Calculated properties

With LDA, we obtain for Hg2ZnTe3 (space group P-3m1, #164) (remark: doubtful) an average DOS within approximately ±0.2 eV of the Fermi level of 0.482 states/eV per atom.
With PBEsol, we obtain for Ni2W2Si3Ge (space group P4mm) an atomic volume of 12.9 Å^3/atom.
Calculations on AgCuZn4 (space group C2/m, #12) ((100)-plane biaxial strain: -4.5%) with r²SCAN yield an average DOS within approximately ±0.2 eV of the Fermi level of 0.197 states/eV per atom, an energy relative to the unstrained structure of 19.63 meV per atom and a ⟨σ_∥⟩ (tension positive) of -4.589 GPa.
Calculations on W3TiS8 (space group P-6m2, #187) with r²SCAN+D3(BJ) yield an average DOS within approximately ±0.4 eV of the Fermi level of 0.141 states/eV per atom.
With DD-RSH-CAM, we obtain for MgGa2GeO6 (space group R-3, #148) a computed direct band gap of 7.271 eV and a median energy of optical excitations of 14.42 eV.
With PBEsol, we obtain for YSeS (space group Cm, #8) an orientationally averaged effective hole mass (harmonic average) of 0.825 m₀, a G_VRH of 26.07 GPa, a Young's modulus E in the Hill approximation of 69.48 GPa, a Hill-averaged Poisson ratio of 0.333 and a longitudinal wave velocity of the polycrystalline aggregate of 4.737 km/s.
With LDA+U, we obtain for Pb3NiN2O (space group P4/mmm, #123) a magnetization M of 0.26 μB/atom.
With r²SCAN+SOC, we obtain for Ta5Pt (space group C2/m, #12) an average DOS within approximately ±0.2 eV of the Fermi level of 0.604 states/eV per atom.
Calculations on ZrHfSe2Te2 (space group P2/m) (+1.5% uniaxial strain along [100]) with r²SCAN+rVV10+SOC yield an atomic volume of 28.7 Å^3/atom.
With PET-OMat-S (machine-learned potential), we obtain for Ta2Cr3Cu (space group R-3m, #166) a lowest ω_opt(Γ) (< 0 if imaginary) of 138.5 cm-1.
With HSE06, we obtain for Sn3GeO8 (space group Immm, #71) ((001)-plane biaxial strain: -1.6%) an atomic volume of 11.0 Å^3/atom.
With GFN1-xTB (tight binding), we obtain for GaB3N3As (space group P3m1, #156) an elastic modulus C44 of 103.2 GPa, a Hill-averaged Poisson ratio of 0.269, a Vickers hardness H_V from an empirical formula of 15.24 GPa, a longitudinal wave velocity of the polycrystalline aggregate of 8.130 km/s, a shear sound speed (polycrystalline) of 4.571 km/s and a Debye temperature derived from elastic moduli of 717.1 K.
With PBE+U, we obtain for LiFeCrF6 (space group C2/c, #15) an enthalpy of formation of -2.95 eV per atom.
Calculations on Cd2Pb8Se3STe6 (space group Pm, #6) with r²SCAN (remark: doubtful: the cells may differ in a second way, such as a distortion that only some of them made, so their differences needn't come from the stated change) yield a mass density of 7.012 g/cm³, an average nearest-neighbor distance of 2.927 Å, an a-axis lattice constant of 7.546 Å, a b of 4.375 Å, a c-axis length of 21.10 Å and a ∠(a, c) of the conventional cell of 97.29 deg.
With HSE06+BSE, we obtain for In2PbZnCl6 (space group R-3) (on the lattice of In2PbMnCl6) a refractive index at λ = 589 nm from the Bethe–Salpeter equation of 2.345.
With PET-OMAD-S+D3(BJ) (machine-learned potential), we obtain for C3H6N8 (space group P-1, #2) (under 0.5 GPa pressure) a lowest ω_opt(Γ) (< 0 if imaginary) of 65.72 cm-1.
Calculations on AgInSn (space group F-43m, #216) with LDA yield an average DOS within approximately ±0.2 eV of the Fermi level of 0.354 states/eV per atom, a ⟨v_F⟩ of 9.746 10⁵ m/s, an elastic modulus C11 of 62.82 GPa, an elastic modulus C12 of 64.71 GPa and an elastic modulus C44 of 0.62 GPa.
With r²SCAN, we obtain for MgHf2C (space group R3m, #160) a mass density of 8.958 g/cm³, an average nearest-neighbor distance of 2.512 Å, an a-axis lattice constant of 3.279 Å, a c-axis length of 23.50 Å and a mean distance d_avg of the 3 nearest atoms from the Hf site of 2.258 Å.
Calculations on Fe2AlSi (space group P4/mmm, #123) with LDA (VWN) yield an average DOS within approximately ±0.2 eV of the Fermi level of 0.884 states/eV per atom and a ⟨v_F⟩ of 2.789 10⁵ m/s.
With EAM (force field), we obtain for MoPt4Ni4 (space group I4/mmm) a G_VRH of 47.83 GPa, a Young's modulus E in the Hill approximation of 133.1 GPa, an elastic modulus C11 of 304.1 GPa, an elastic modulus C12 of 111.7 GPa, an elastic modulus C13 of 184.5 GPa and an elastic modulus C33 of 272.4 GPa.
With optB88-vdW, we obtain for C12O12Ru4S4 (space group I-43m) (remark: doubtful) an orientationally averaged effective hole mass (harmonic average) of 6.374 m₀.
Calculations on MgAl2O4 (magnesium aluminium oxide) (space group R3m, #160) (uniaxial strain ∥ [11-20]: -3.6%, transverse dimensions constant) with HSEsol yield a computed band gap E_g of 6.86 eV.
Calculations on Ga2SbNAs2 (space group P3m1, #156) with HSE06 yield a computed band gap E_g of 0.00 eV.
Calculations on Sc2FeAl4Si2 (space group I4/mmm) with PBEsol yield an elastic modulus C33 of 211.2 GPa, an elastic modulus C44 of 53.96 GPa, a Hill-averaged Poisson ratio of 0.253, a longitudinal wave velocity of the polycrystalline aggregate of 7.355 km/s, a shear sound speed (polycrystalline) of 4.229 km/s and a Debye temperature derived from elastic moduli of 551.6 K.